Calculated properties

tetragonal Ti5Se4 (I4/m), at p = 5 GPa by r2SCAN => volume strain εV -4.822 %
Ta4SnC2As (P-6m2), +1.6% biaxial strain in the (0001) plane by r2SCAN => volume per atom 15.2 Å³/atom
trigonal CoMgK2H6 (P-3m1) by PET-OMAD-S (machine-learned potential) => volume per atom 14.1 Å³/atom
trigonal ZnGe3C2 (P3m1) by PET-MAD-S 1.6 (machine-learned potential) => volume per atom 15.3 Å³/atom
hexagonal PbPt2Ge2 (P63/mmc) by r2SCAN => density 12.45 g cm⁻³, mean nearest-neighbor separation 2.599 Å, cell parameter a 4.232 Å, lattice constant c 12.78 Å, ⟨d⟩ from the Ge site to its 4 NNs 2.562 Å
orthorhombic VWNb2S8 (Cmmm) by r2SCAN+rVV10 => DOS within ~0.4 eV of EF 0.549 states/eV per atom, spin polarisation near the Fermi level 6.37 %, largest on-site spin moment 1.679 μ_B
orthorhombic Zr2WHfSi4 (Pmm2) by optB88-vdW => computed bandgap energy 0.00 eV
triclinic C12H12Br2Cl2AuN2 (P-1), +2.4% strain applied along the [100] axis by r2SCAN+D3(BJ) => DOS within ~0.4 eV of EF 0.091 states/eV per atom
tetragonal RbCsBrI (P4/mmm), -3% strain applied along the [100] axis by B3PW91 => computed bandgap energy 5.40 eV
orthorhombic Rh3MnSc2 (Cmmm) by r2SCAN (remark: doubtful: it includes the strain energy of another functional's geometry) => formation energy per atom -0.90 eV per atom
FeTeCl7 (P1), at 2 GPa by LDA => magnetization M 0.56 μ_B/atom
orthorhombic Al2Cu2PtIr (Fmm2) by r2SCAN => computed bandgap energy 0.00 eV